Relaxed structures from a DFT study of In on Hf's site near the interface of amorphous HfO2 on amorphous In3GaZn2O8

They can include metastable forms and reference structures, such as a clean host or a free molecule. Learned potentials proposed many of the starting structures, and made any amorphous part.

A periodic cell (Ga10Hf39In31O160Zn20, charge +1), relaxed in r2SCAN:
260
Lattice="11 0 0 0 11 0 0 0 26.6804" pbc="T T T"
O 4.326 5.736 0.321
In 1.718 9.244 0.266
O 5.07 0.003 0.511
Ga 0.831 4.078 0.746
O 3.471 8.255 0.722
O 10.498 5.386 0.898
In 9.626 1.823 0.954
Zn 5.068 1.87 1.083
O 0.399 7.776 1.122
O 6.999 5.29 1.421
Zn 6.896 7.378 1.422
O 7.412 9.657 1.48
O 8.844 7.335 1.566
In 9.607 9.381 1.793
O 0.577 2.603 1.909
O 0.693 10.208 1.901
In 1.878 0.949 1.976
O 1.932 5.048 1.985
In 4.859 9.502 1.959
In 3.651 6.5 2.111
Zn 7.215 0.409 2.301
In 8.878 5.261 2.337
O 3.566 2.155 2.415
Ga 0.727 6.453 2.409
O 9.229 0.399 2.478
O 6.425 2.269 2.505
Zn 5.918 4.114 2.457
O 9.142 3.197 2.765
O 5.381 7.602 2.758
O 3.122 10.406 2.927
Zn 3.02 3.792 3.292
O 2.109 7.339 3.297
O 4.593 5.016 3.47
O 5.772 10.703 3.547
O 10.497 5.919 3.664
In 1.53 9.249 3.706
Zn 4.229 0.854 3.831
O 10.256 9.082 3.89
Zn 7.744 2.444 3.964
In 10.986 3.38 3.988
O 7.881 5.619 4.238
O 0.68 1.274 4.267
In 9.94 0.121 4.514
In 5.763 6.578 4.664
In 9.234 7.372 4.679
O 1.849 3.941 4.788
O 7.996 0.688 4.931
O 7.277 8.092 4.883
In 6.629 9.94 5.326
O 3.48 1.348 5.486
O 7.045 3.1 5.678
O 9.782 3.65 5.651
O 3.83 6.922 5.677
O 1.845 9.327 5.764
Ga 8.08 4.656 5.859
In 1.524 1.156 6.235
In 2.605 5.268 6.205
O 4.739 9.72 6.346
O 6.311 5.515 6.372
O 10.639 0.052 6.529
Ga 3.348 8.479 6.527
O 9.903 7.939 6.561
Ga 4.249 0.427 6.894
In 7.636 1.429 6.936
Zn 5.492 3.598 6.869
Zn 0.31 9.189 6.978
O 7.468 10.357 7.204
O 5.571 1.575 7.409
O 3.817 4.242 7.499
O 8.812 5.319 7.456
O 1.012 5.527 7.467
In 10.569 3.981 7.667
O 2.738 0.327 7.921
O 0.833 2.252 7.938
Ga 9.152 7.056 7.948
O 9.06 2.315 8.106
Zn 6.372 6.077 8.177
O 2.837 8.112 8.268
In 10.318 0.593 8.588
O 6.327 4.085 8.809
O 7.545 7.573 8.765
Zn 1.479 6.734 8.949
O 0.504 9.786 8.862
In 7.035 9.709 9.1
O 10.43 7.013 9.289
Zn 5.411 1.316 9.401
Zn 2.137 1.943 9.353
In 4.309 4.489 9.545
In 2.649 9.811 9.535
O 4.973 10.382 9.628
O 7.273 1.134 9.723
In 7.998 3.334 9.753
O 10.026 4.23 9.8
O 5.278 6.459 9.827
O 9.072 10.022 9.754
O 3.993 2.46 9.875
O 2.652 5.681 10.231
Ga 10.526 8.797 10.24
O 10.422 1.189 10.577
O 1.34 8.067 10.701
O 2.324 0.462 10.777
Ga 9.8 5.886 10.786
In 7.018 7.089 10.986
In 3.776 7.215 11.13
O 1.647 2.96 11.184
O 7.987 5.259 11.168
O 6.712 9.15 11.218
In 8.51 0.517 11.281
O 9.186 7.647 11.318
In 10.583 3.05 11.595
O 3.585 9.175 11.644
Ga 5.181 10.159 11.587
O 8.458 2.658 11.763
Zn 0.753 0.406 11.863
In 3.577 1.96 11.907
O 4.075 4.105 12.078
In 2.033 4.806 12.087
O 10.809 9.714 12.15
O 10.877 5.204 12.183
O 5.468 0.946 12.266
O 5.438 6.77 12.553
In 1.306 8.297 12.779
Zn 7.93 4.183 12.864
O 2.65 6.633 13.146
In 9.164 8.699 13.108
O 8.225 10.699 13.18
O 10.806 1.619 13.256
Ga 4.989 5.121 13.278
O 2.65 1.042 13.587
O 5.272 9.929 13.696
O 1.329 3.906 13.925
O 6.335 4.038 13.889
O 10.719 7.392 13.864
Zn 5.869 8.093 13.974
O 7.709 7.716 14.096
Hf 6.364 0.571 14.242
O 9.158 4.517 14.299
Zn 3.416 10.337 14.28
Zn 9.716 0.505 14.443
Hf 10.948 5.448 14.443
O 2.162 8.836 14.644
Hf 1.289 2.018 14.678
O 4.248 5.342 14.993
O 5.098 1.931 15.168
O 8.115 0.987 15.338
Hf 3.096 7.053 15.307
O 0.409 0.166 15.452
Zn 8.306 6.795 15.605
O 4.861 8.031 15.648
Hf 5.619 3.937 15.848
O 1.496 5.942 15.813
O 10.862 3.441 16.077
O 3.149 10.649 16.238
O 6.016 10.795 16.18
O 2.48 2.256 16.272
In 8.796 4.004 16.313
O 9.991 6.054 16.252
O 6.864 5.487 16.367
O 7.116 2.855 16.71
Hf 1.324 9.788 16.666
Hf 4.332 1.082 16.916
O 7.622 7.969 17.058
O 2.449 7.895 17.243
Hf 5.801 8.943 17.192
Hf 7.758 0.964 17.337
O 10.793 8.386 17.338
O 4.423 3.52 17.447
O 0.331 4.011 17.355
Hf 0.638 6.518 17.593
O 9.455 10.707 17.612
Hf 2.264 3.306 17.938
O 9.273 2.08 18.208
O 8.621 4.711 18.222
Hf 9.018 8.857 18.344
O 5.923 1.246 18.384
Hf 7.053 6.057 18.357
O 5.282 7.416 18.415
O 1.308 10.696 18.445
O 4.483 9.952 18.471
O 7.22 10.029 18.549
O 3.421 1.778 18.703
O 2.098 5.191 18.677
O 0.96 2.18 19.106
Hf 10.507 0.604 19.187
Hf 10.028 3.688 19.362
O 5.973 4.839 19.352
O 10.68 5.845 19.398
Hf 3.58 8.185 19.377
Hf 5.286 3.002 19.488
O 8.337 7.216 19.495
O 1.466 7.751 19.709
O 10.012 9.535 19.971
Hf 2.495 0.695 20.148
Hf 5.894 10.705 20.054
O 6.867 2.465 20.527
O 9.831 1.97 20.65
Hf 1.498 5.793 20.603
O 3.597 6.572 20.601
O 8.724 4.486 20.695
O 2.696 9.725 20.734
O 4.528 1.045 20.781
O 5.038 9.034 20.878
O 0.618 0.212 20.995
O 0.45 4.021 21.021
O 4.266 3.686 21.116
Hf 9.284 6.336 21.116
Hf 0.678 9.094 21.186
O 7.305 10.648 21.415
O 2.284 1.952 21.748
O 0.081 6.99 21.82
Hf 7.522 3.513 22.028
Hf 0.285 2.179 22.073
O 8.046 7.599 22.098
Hf 4.378 5.505 22.186
O 6.394 5.21 22.372
O 2.244 5.649 22.503
Hf 3.887 9.135 22.603
Hf 4.155 2.158 22.669
Hf 8.202 9.516 22.68
O 1.948 8.564 22.809
O 10.222 9.399 22.786
O 4.168 0.035 23.126
O 8.834 5.322 23.052
O 4.778 7.361 23.245
O 6.2 2.371 23.25
O 8.937 2.592 23.265
O 4.032 4.073 23.607
O 0.595 0.683 23.717
O 0.446 3.268 23.812
Hf 7.255 6.576 23.801
Hf 1.355 6.862 23.82
O 7.256 8.636 24.265
O 8.618 10.905 24.252
Hf 9.731 4.208 24.548
O 3.23 1.856 24.577
Hf 7.535 1.69 24.671
Hf 10.515 10.249 24.689
O 6.132 0.187 24.915
O 10.926 5.913 24.884
O 3.745 9.191 24.852
O 5.755 5.797 25
O 2.798 6.301 25.038
O 0.585 8.501 25.236
Hf 4.124 0.117 25.268
Hf 1.171 1.897 25.261
O 8.033 3.509 25.459
O 8.415 6.248 25.47
Hf 3.856 4.303 25.587
Hf 4.483 7.375 25.599
Hf 7.277 9.892 26.085
O 10.847 0.563 26.198
O 10.592 3.116 26.193
O 9.283 9.145 26.213
O 2.161 3.514 26.28
Zn 6.754 4.67 26.301
Hf 10.028 7.112 26.349
O 5.29 3.147 26.355
O 2.383 0.304 26.504
O 7.933 0.962 26.63
O 6.037 8.288 26.563

A periodic cell (Ga10Hf39In31O160Zn20, charge +1), relaxed in r2SCAN:
260
Lattice="11 0 0 0 11 0 0 0 26.6804" pbc="T T T"
O 4.307 5.737 0.314
In 1.706 9.253 0.258
O 5.043 0.012 0.511
Ga 0.823 4.082 0.748
O 3.455 8.259 0.718
O 10.496 5.394 0.902
In 9.607 1.831 0.957
Zn 5.055 1.881 1.077
O 0.389 7.785 1.12
O 6.982 5.303 1.435
Zn 6.892 7.396 1.425
O 7.403 9.649 1.475
O 8.84 7.339 1.577
In 9.604 9.384 1.794
O 0.568 2.61 1.914
O 0.692 10.21 1.905
In 1.868 0.954 1.989
O 1.926 5.047 1.99
In 4.848 9.506 1.955
In 3.649 6.502 2.11
Zn 7.207 0.415 2.269
In 8.87 5.264 2.334
O 3.559 2.162 2.41
Ga 0.723 6.458 2.403
O 9.221 0.4 2.479
O 6.411 2.271 2.512
Zn 5.917 4.115 2.473
O 9.13 3.199 2.766
O 5.372 7.609 2.76
O 3.122 10.414 2.935
Zn 3.015 3.797 3.292
O 2.107 7.338 3.294
O 4.588 5.021 3.477
O 5.781 10.708 3.538
O 10.5 5.915 3.662
In 1.537 9.248 3.71
Zn 4.246 0.866 3.815
O 10.263 9.087 3.893
Zn 7.739 2.431 3.967
In 10.987 3.394 3.978
O 7.889 5.621 4.241
O 0.691 1.28 4.255
In 9.95 0.128 4.511
In 5.774 6.581 4.661
In 9.241 7.375 4.676
O 1.855 3.923 4.803
O 8.011 0.693 4.946
O 7.285 8.097 4.875
In 6.644 9.949 5.316
O 3.504 1.362 5.473
O 7.065 3.098 5.687
O 9.801 3.661 5.651
O 3.847 6.916 5.679
O 1.862 9.299 5.769
Ga 8.098 4.655 5.859
In 1.548 1.197 6.218
In 2.627 5.261 6.201
O 4.754 9.719 6.335
O 6.326 5.514 6.368
O 10.674 0.065 6.522
Ga 3.37 8.472 6.531
O 9.914 7.944 6.557
Ga 4.268 0.429 6.877
Zn 5.512 3.596 6.868
In 7.655 1.431 6.96
Zn 0.323 9.195 6.969
O 7.477 10.356 7.202
O 5.585 1.575 7.408
O 3.835 4.235 7.501
O 8.831 5.321 7.459
O 1.039 5.532 7.467
In 10.593 3.99 7.665
O 2.756 0.334 7.899
O 0.871 2.271 7.938
Ga 9.181 7.056 7.949
O 9.097 2.332 8.103
Zn 6.4 6.075 8.168
O 2.889 8.098 8.286
In 10.357 0.604 8.575
O 6.357 4.092 8.814
O 7.573 7.563 8.768
O 0.537 9.782 8.856
Zn 1.506 6.721 8.956
In 7.062 9.688 9.092
Zn 2.175 1.949 9.347
O 10.467 7.024 9.281
Zn 5.434 1.306 9.4
In 4.334 4.484 9.543
In 2.677 9.826 9.509
O 5 10.371 9.621
O 7.303 1.177 9.7
O 9.099 10.037 9.728
In 8.034 3.358 9.761
O 10.07 4.246 9.81
O 5.3 6.454 9.81
O 4.022 2.462 9.882
Ga 10.561 8.809 10.237
O 2.67 5.647 10.258
O 10.463 1.212 10.554
O 2.359 0.472 10.746
O 1.396 8.044 10.703
Ga 9.848 5.906 10.788
In 7.037 7.075 10.993
In 3.769 7.24 11.045
In 8.546 0.543 11.24
O 8.042 5.272 11.194
O 6.735 9.13 11.201
O 1.689 2.955 11.252
O 9.22 7.663 11.301
In 10.623 3.059 11.605
Ga 5.209 10.139 11.584
O 3.599 9.174 11.652
Zn 0.797 0.419 11.841
O 8.507 2.674 11.771
In 3.634 1.939 11.913
O 4.098 4.086 12.118
O 10.85 9.72 12.095
O 5.523 0.92 12.229
In 2.069 4.792 12.154
O 10.914 5.235 12.203
O 5.393 6.803 12.517
In 1.364 8.352 12.779
Zn 8.08 4.203 12.91
In 9.17 8.735 13.073
O 8.262 10.709 13.115
O 10.868 1.604 13.231
O 2.563 6.6 13.242
Ga 5.041 5.143 13.253
O 2.703 0.981 13.555
O 5.309 9.906 13.685
O 6.454 4.167 13.847
O 10.733 7.487 13.868
O 7.729 7.669 14.032
Zn 5.883 8.069 13.975
O 1.266 3.915 14.055
Hf 6.42 0.53 14.223
Zn 3.476 10.324 14.323
Zn 9.764 0.534 14.429
O 9.357 4.399 14.375
Hf 0.005 5.576 14.445
Hf 1.357 1.982 14.668
O 2.215 8.831 14.667
O 4.302 5.349 14.977
O 5.227 1.967 15.063
O 8.152 0.787 15.348
Hf 3.119 7.024 15.319
O 0.47 0.117 15.39
Zn 8.299 6.871 15.624
O 4.864 8.042 15.645
Hf 5.719 3.945 15.795
O 1.493 5.959 15.901
O 2.755 2.391 16.089
O 5.971 10.82 16.172
O 9.998 6.108 16.266
O 3.152 10.732 16.262
In 8.866 4.134 16.38
O 6.914 5.514 16.385
O 7.274 2.838 16.544
O 0.211 2.433 16.562
Hf 1.364 9.829 16.663
Hf 4.375 1.222 16.85
O 7.594 8.026 17.04
O 10.919 3.775 17.15
Hf 5.763 8.99 17.195
Hf 7.745 0.967 17.333
O 2.475 7.926 17.273
O 10.791 8.447 17.343
O 4.66 3.457 17.411
O 9.437 10.721 17.621
Hf 0.679 6.648 17.674
Hf 1.923 3.178 17.755
O 8.537 4.706 18.304
Hf 8.983 8.877 18.333
O 5.894 1.283 18.368
O 9.111 2.037 18.384
Hf 6.994 6.073 18.391
O 5.262 7.426 18.405
O 1.262 10.755 18.438
O 4.463 9.945 18.504
O 3.274 1.866 18.617
O 1.986 5.032 18.6
O 7.189 10.05 18.556
Hf 10.422 0.592 19.239
O 0.8 2.213 19.16
Hf 9.938 3.655 19.432
O 5.923 4.887 19.438
O 10.652 5.815 19.368
Hf 3.57 8.184 19.375
Hf 5.194 3.047 19.456
O 8.31 7.228 19.486
O 1.43 7.693 19.64
O 9.973 9.521 19.98
Hf 5.857 10.739 20.048
Hf 2.448 0.707 20.098
O 6.762 2.465 20.535
Hf 1.472 5.719 20.573
O 3.553 6.535 20.555
O 4.447 1.063 20.717
O 2.647 9.712 20.696
O 9.76 1.946 20.752
O 8.676 4.492 20.752
O 5.008 9.047 20.887
O 0.591 0.195 20.998
O 4.196 3.698 21.123
O 0.38 4.024 21.063
Hf 9.253 6.346 21.122
Hf 0.65 9.079 21.179
O 7.262 10.657 21.42
O 2.243 1.948 21.726
O 0.066 6.985 21.782
Hf 7.45 3.486 22.028
Hf 0.261 2.165 22.101
O 8.013 7.61 22.09
Hf 4.352 5.508 22.169
O 6.366 5.204 22.395
O 2.214 5.645 22.483
Hf 3.856 9.148 22.596
Hf 4.104 2.17 22.652
Hf 8.172 9.528 22.678
O 1.918 8.562 22.795
O 10.197 9.4 22.781
O 4.148 0.049 23.107
O 8.829 5.363 23.077
O 4.731 7.37 23.235
O 6.147 2.366 23.274
O 8.868 2.612 23.303
O 4.002 4.084 23.601
O 0.575 0.68 23.726
O 0.407 3.263 23.829
Hf 7.244 6.577 23.805
Hf 1.336 6.854 23.807
O 7.24 8.636 24.265
O 8.59 10.913 24.259
O 3.195 1.862 24.563
Hf 9.692 4.213 24.56
Hf 7.493 1.707 24.696
Hf 10.488 10.249 24.69
O 3.72 9.206 24.847
O 6.109 0.178 24.918
O 10.91 5.917 24.883
O 5.736 5.811 24.999
O 2.776 6.305 25.03
O 0.568 8.505 25.23
Hf 4.103 0.131 25.259
Hf 1.146 1.898 25.274
O 8.015 3.511 25.51
O 8.395 6.247 25.491
Hf 3.84 4.305 25.58
Hf 4.459 7.384 25.591
Hf 7.261 9.887 26.08
O 10.819 0.561 26.203
O 10.576 3.121 26.206
O 9.268 9.143 26.211
O 5.278 3.141 26.333
O 2.148 3.516 26.279
Zn 6.73 4.695 26.312
Hf 10.02 7.115 26.348
O 2.364 0.316 26.502
O 7.904 0.958 26.65
O 6.015 8.291 26.561

A periodic cell (Ga10Hf39In31O160Zn20, charge +1), relaxed in r2SCAN:
260
Lattice="11 0 0 0 11 0 0 0 26.6804" pbc="T T T"
O 4.342 5.745 0.324
In 1.716 9.255 0.256
O 5.054 0.024 0.515
Ga 0.833 4.092 0.742
O 3.466 8.266 0.722
In 9.621 1.843 0.95
O 10.501 5.402 0.911
Zn 5.043 1.893 1.074
O 0.39 7.796 1.127
O 6.998 5.316 1.425
Zn 6.899 7.404 1.424
O 7.41 9.649 1.471
O 8.843 7.346 1.581
In 9.611 9.395 1.785
O 0.573 2.622 1.915
O 0.693 10.225 1.899
In 1.875 0.965 1.973
O 1.933 5.062 1.982
In 4.848 9.514 1.951
In 3.65 6.515 2.105
Zn 7.201 0.44 2.204
In 8.875 5.268 2.34
O 3.559 2.174 2.412
Zn 5.911 4.133 2.441
Ga 0.722 6.464 2.405
O 9.211 0.411 2.473
O 6.412 2.288 2.504
O 9.13 3.205 2.776
O 5.38 7.62 2.757
O 3.123 10.425 2.93
Zn 3.016 3.811 3.291
O 2.106 7.348 3.295
O 4.594 5.029 3.47
O 5.791 10.729 3.514
O 10.495 5.928 3.666
In 1.528 9.261 3.694
Zn 4.244 0.871 3.816
O 10.251 9.1 3.884
Zn 7.723 2.432 3.965
In 10.988 3.395 3.981
O 7.877 5.63 4.247
O 0.68 1.288 4.255
In 9.936 0.138 4.506
In 5.766 6.587 4.656
In 9.232 7.389 4.668
O 1.85 3.958 4.792
O 7.273 8.101 4.896
O 8.001 0.71 4.955
In 6.636 9.963 5.302
O 3.501 1.377 5.471
O 7.058 3.11 5.699
O 9.797 3.671 5.652
O 3.839 6.931 5.662
O 1.847 9.336 5.748
Ga 8.102 4.662 5.857
In 1.539 1.168 6.21
In 2.618 5.285 6.201
O 4.739 9.74 6.307
O 6.298 5.511 6.378
O 10.652 0.061 6.515
O 9.906 7.944 6.549
Ga 3.353 8.494 6.501
Ga 4.263 0.443 6.88
Zn 5.51 3.614 6.867
In 7.643 1.435 6.975
Zn 0.316 9.191 6.966
O 7.441 10.368 7.203
O 5.567 1.607 7.414
O 3.836 4.252 7.495
O 8.813 5.332 7.453
O 1.035 5.54 7.479
In 10.586 3.994 7.669
O 2.743 0.323 7.887
O 0.864 2.272 7.913
Ga 9.148 7.073 7.94
O 9.092 2.337 8.102
Zn 6.369 6.089 8.187
O 2.844 8.1 8.235
In 10.348 0.602 8.568
O 6.331 4.102 8.802
O 7.542 7.58 8.757
O 0.511 9.779 8.847
Zn 1.481 6.736 8.978
In 7.042 9.702 9.102
Zn 2.162 1.931 9.321
O 10.423 7.041 9.279
Zn 5.422 1.32 9.422
In 2.659 9.789 9.498
In 4.316 4.483 9.562
O 4.987 10.387 9.598
O 7.292 1.21 9.709
In 8.017 3.384 9.75
O 9.073 10.062 9.73
O 10.053 4.263 9.791
O 5.28 6.453 9.838
O 3.992 2.458 9.88
O 2.646 5.648 10.241
Ga 10.531 8.826 10.248
O 10.478 1.216 10.54
O 2.332 0.458 10.698
O 1.353 8.028 10.68
Ga 9.813 5.934 10.779
In 7.021 7.1 11.018
In 3.766 7.187 11.141
O 1.66 2.946 11.221
O 8.012 5.288 11.154
O 6.691 9.148 11.2
In 8.553 0.583 11.255
O 9.188 7.694 11.329
In 10.603 3.077 11.584
O 3.557 9.163 11.588
Ga 5.157 10.143 11.574
O 8.499 2.715 11.758
Zn 0.836 0.44 11.874
In 3.578 1.943 11.927
O 4.069 4.09 12.085
In 2.036 4.788 12.135
O 10.857 9.726 12.064
O 5.437 0.913 12.234
O 10.888 5.259 12.166
O 5.425 6.774 12.555
In 1.366 8.355 12.77
Zn 8.016 4.237 12.891
O 10.768 1.497 13.132
In 9.174 8.805 13.114
O 8.185 10.764 13.105
O 2.618 6.608 13.154
Ga 4.995 5.112 13.275
O 2.509 0.937 13.474
O 5.214 9.883 13.672
O 6.38 4.068 13.824
O 10.739 7.515 13.856
O 1.181 3.903 13.967
Zn 5.887 8.073 13.999
O 7.74 7.736 14.073
Hf 6.322 0.472 14.255
Zn 3.367 10.364 14.319
O 9.154 4.714 14.359
Hf 10.956 5.602 14.396
Zn 9.677 0.698 14.581
Hf 1.153 1.996 14.702
O 2.24 8.773 14.66
O 4.278 5.308 14.984
O 5.106 1.929 15.079
O 0.433 10.922 15.336
O 8.026 0.458 15.437
Hf 3.137 7.011 15.35
O 10.341 2.326 15.563
Zn 8.256 6.676 15.555
O 4.895 7.999 15.669
Hf 5.769 3.914 15.804
O 1.494 5.925 15.822
O 2.407 2.35 16.223
O 5.809 10.777 16.177
O 10.009 6.051 16.272
O 3.077 10.732 16.257
In 9.201 3.857 16.384
O 6.824 5.524 16.383
O 7.343 2.795 16.457
Hf 1.32 9.752 16.665
Hf 4.301 1.192 16.86
O 7.628 7.969 17.041
Hf 5.803 8.956 17.204
O 2.498 7.853 17.284
Hf 7.766 0.957 17.369
O 4.548 3.423 17.353
O 10.807 8.329 17.378
O 0.182 4.115 17.566
Hf 0.639 6.439 17.636
O 9.477 10.703 17.663
Hf 2.048 3.336 17.91
O 8.603 4.699 18.204
O 5.903 1.274 18.335
O 9.204 2.063 18.32
Hf 7.033 6.076 18.332
Hf 9.036 8.831 18.32
O 5.291 7.411 18.433
O 4.467 9.923 18.517
O 7.21 10.048 18.526
O 1.277 10.691 18.466
O 3.341 1.859 18.68
O 2.182 5.21 18.716
O 0.881 2.159 19.124
Hf 10.469 0.574 19.249
O 5.978 4.805 19.309
Hf 5.208 2.993 19.445
Hf 10.071 3.689 19.395
Hf 3.568 8.171 19.353
O 10.671 5.886 19.475
O 8.331 7.213 19.483
O 1.467 7.738 19.739
O 9.995 9.498 20.001
Hf 5.888 10.709 20.046
Hf 2.484 0.676 20.099
O 6.812 2.461 20.502
Hf 1.518 5.798 20.632
O 3.613 6.599 20.645
O 4.511 1.057 20.735
O 9.822 1.969 20.727
O 8.703 4.507 20.688
O 2.707 9.712 20.732
O 5.075 9.053 20.913
O 0.626 0.193 21.016
O 0.474 4.018 21.027
O 4.26 3.708 21.123
Hf 9.284 6.355 21.113
Hf 0.683 9.084 21.196
O 7.325 10.68 21.392
O 2.291 1.941 21.717
O 0.084 6.989 21.87
Hf 7.506 3.494 21.991
Hf 0.31 2.167 22.085
O 8.033 7.619 22.09
Hf 4.386 5.507 22.203
O 6.403 5.207 22.364
O 2.252 5.647 22.529
Hf 4.142 2.162 22.648
Hf 3.895 9.141 22.588
Hf 8.198 9.536 22.663
O 1.951 8.57 22.822
O 10.212 9.412 22.802
O 4.178 0.042 23.113
O 8.843 5.346 23.056
O 6.189 2.373 23.247
O 8.891 2.614 23.293
O 4.792 7.372 23.27
O 4.031 4.066 23.615
O 0.595 0.685 23.728
O 0.43 3.268 23.818
Hf 7.253 6.587 23.785
Hf 1.345 6.871 23.821
O 7.259 8.649 24.259
O 8.6 10.922 24.267
Hf 9.714 4.215 24.547
O 3.21 1.853 24.559
Hf 7.51 1.717 24.682
Hf 10.501 10.259 24.691
O 6.122 0.195 24.92
O 10.926 5.914 24.901
O 3.738 9.204 24.857
O 5.756 5.799 24.992
O 2.797 6.308 25.05
O 0.575 8.508 25.241
Hf 4.116 0.128 25.256
Hf 1.166 1.905 25.268
O 8.044 3.509 25.512
O 8.409 6.259 25.47
Hf 3.856 4.317 25.587
Hf 4.482 7.385 25.584
Hf 7.276 9.89 26.06
O 10.832 0.578 26.205
O 10.597 3.134 26.201
O 9.28 9.151 26.216
O 5.296 3.153 26.342
O 2.169 3.514 26.287
Zn 6.755 4.697 26.301
Hf 10.027 7.118 26.347
O 2.374 0.317 26.505
O 6.034 8.298 26.558
O 7.909 0.962 26.663
